* MgPt2Ni (I4/mmm), (100) surface, 7.8 Å film: r²SCAN average nearest-neighbor distance ⟨dNN⟩ 2.614 angstrom, geometric slab thickness excluding atomic radii 6.212 angstrom, shortest nearest-neighbor distance 2.568 angstrom
* Co2 Cu1 Nb1 (Fm-3m), neutral Co vacancy, 32-atom cell: OFR2 mean density of states in a window of roughly ±0.4 eV centred on EF 0.650 states/eV per atom
* GaAl2B2N5 (Imm2): MACE-MPA-0 (machine-learned potential) average volume per atom 8.7 Å^3/atom
* CdZn6S7 (C2), Sb substituting for Zn (site 3 of 3), 1 in 12: HSE (remark: doubtful: the run may have ended in a false, metastable or unconverged electronic or spin state) computed largest energy gap near the Fermi level 1.223 eV, computed ε(lowest unoccupied) − ε(highest occupied) 0.000 eV, total spin moment ms of the cell 0.000 μB, maximum site-projected spin moment 0.000 μB
* (001) Ag8 Ga1 Zn2 surface (C2/m), 12.2 Å film: r²SCAN+SOC work function φ 4.12 eV
* Ag2 Mg1 Se4 Te1 (Imma), neutral Mg vacancy, 32-atom cell: r²SCAN mean density of states in a window of roughly ±0.4 eV centred on EF 0.307 states/eV per atom
* ordered SnS1.5Te0.5 (P3m1), neutral S vacancy (site 5 of 6), 48-atom cell, from the pure elements: PET-MAD-S 1.6 (machine-learned potential) (remark: doubtful: it includes the strain energy of another functional's geometry) ΔEf 1.87 eV
* HfSSe (P1), Sb substituting for Se (site 1 of 5), 1 in 10: HSE06+D3(BJ) (remark: doubtful) total spin moment ms of the cell 0.000 μB, maximum site-projected spin moment 0.001 μB
* Al4PAs3 (Pm), neutral P vacancy, 32-atom cell: DD-RSH-CAM computed largest energy gap near the Fermi level 1.080 eV, computed ε(lowest unoccupied) − ε(highest occupied) 0.000 eV
* ordered Ba0.5Sr2.5InGaSn2 (C2): MACE-MPA-0 (machine-learned potential) formation enthalpy -0.57 eV/atom
* Al11 Nb1 Ti4 (P4mm): vdW-DF mean density of states in a window of roughly ±0.4 eV centred on EF 0.429 states/eV per atom
* In2 N1 Y6 (Fm-3m), Ge atom occupying an In lattice site, 1 in 8: r²SCAN mean density of states in a window of roughly ±0.4 eV centred on EF 0.762 states/eV per atom
* Al1 Fe1 Hf1 Rh1 (F-43m): HSE (remark: doubtful) computed energy band gap 1.10 eV
* Ir1 V8 (I4/mmm): GGA-PBEsol mean density of states in a window of roughly ±0.2 eV centred on EF 1.084 states/eV per atom, Hill shear modulus 64.21 GPa, isotropic Young's modulus in the Voigt–Reuss–Hill (VRH) scheme 175.8 GPa, elastic constant C11 343.5 GPa, elastic constant C12 155.7 GPa, elastic constant C13 171.4 GPa
* Cl4 Fr2 Mn1 (I4/mmm), neutral Cl vacancy (next to 1 Mn), 28-atom cell, from the pure elements: r²SCAN+rVV10 ΔEf 4.66 eV
* Cu1 Fe1 Se2 (P-42m), neutral Cu vacancy (6-fold site), 32-atom cell: HSE total spin moment ms of the cell 0.000 μB, maximum site-projected spin moment 3.581 μB
* ScGa3Al2P6 (C222): GGA-PBEsol formation enthalpy -0.50 eV/atom
* ordered Mg0.5Cd0.5Se0.25Te0.75 (Pm): GGA-PBEsol computed energy band gap 1.32 eV
* NbPd4 (I4/m), neutral Nb vacancy, 40-atom cell: vdW-DF2 mean density of states in a window of roughly ±0.4 eV centred on EF 0.774 states/eV per atom
* Al3 Au4 Ge1 Sr2 (P-4m2), neutral Al vacancy (4-fold site), 40-atom cell, from the pure elements: AM05 (remark: doubtful: it includes the strain energy of another functional's geometry) ΔEf 0.81 eV
* Mg2 Sc2 Zr1, (001) film, about 11 Å thick (on the ordered crystal's own axes), with Hg for the outermost Mg: GGA-PBEsol average nearest-neighbor distance ⟨dNN⟩ 3.005 angstrom, z_max − z_min of the atomic positions 8.192 angstrom, first-neighbor distance from a substitutional site to the film's host atoms 2.967 angstrom
* Ag3 Al2 Cu1 (P3m1), Zn atom occupying an Al lattice site (site 2 of 2), 1 in 8: LDA (remark: doubtful: it includes the strain energy of another functional's geometry) substitution energy E_sub -0.07 eV
* (11-20) C1 N2 O2 Y2 surface (P-3m1), 9.2 Å film: GGA-PBEsol surface energy γ 1.04 J/m²
* GeSi4O10 (Cm): PBE0 computed largest energy gap near the Fermi level 7.784 eV, computed ε(lowest unoccupied) − ε(highest occupied) 7.784 eV
* (110) Cu3 Ni1 surface (P4/mmm), 7.1 Å film: MEAM (force field) surface energy γ 1.47 J/m²
* Ga1 In5 P6 (Cm), neutral In vacancy (site 4 of 5), 36-atom cell: GGA-PBEsol computed largest energy gap near the Fermi level 0.607 eV, computed ε(lowest unoccupied) − ε(highest occupied) 0.000 eV
* PtAuAg2 (Pmm2), (110) surface, 6.9 Å film: vdW-DF-cx (remark: doubtful: the k-mesh, or the interpolation on it, may be too coarse) work function φ 5.05 eV
* Co3 Si1 (P63/mmc), Cr atom occupying a Co lattice site, 1 in 18: HSE (remark: doubtful: the cells may be in different spin or electronic states, so their differences needn't come from the stated change) mean density of states in a window of roughly ±0.4 eV centred on EF 0.264 states/eV per atom
* (11-20) ordered Cs0.5Rb0.5CdP surface (P-3m1), 8.8 Å film: HISS computed energy band gap 1.85 eV
* (11-20) H1 I1 O1 Sr1 surface (P63mc), 10.5 Å film: HISS EA 1.64 eV
* (110) Fr2 Se3 surface (Cmc21), 13.0 Å film: r²SCAN E_vac − E_VBM 3.80 eV
* Am1 C1 O5 Rb1 (P63/mmc), neutral C vacancy, 48-atom cell: r²SCAN (remark: doubtful) mean density of states in a window of roughly ±0.4 eV centred on EF 0.191 states/eV per atom, electron spin polarization in an energy window around EF 89.18 %